Calculated properties

Task: estimate the r²SCAN+rVV10 result for SiH2(NEt2)2 adsorbed on bare wurtzite ZnO(10-10) (adsorbed without dissociation, 0.54/nm²) (remark: partly dissociated, with a bond stretched by over 18%).
Answer: shortest N_ads–Zn_surf bond distance 1.96 Å, shortest Si_ads–O_surf bond distance 1.69 Å, largest change in Si–N bond distance upon adsorption 0.352 Å, largest change in C–N bond distance upon adsorption 0.043 Å and largest change in Si–H bond distance upon adsorption -0.011 Å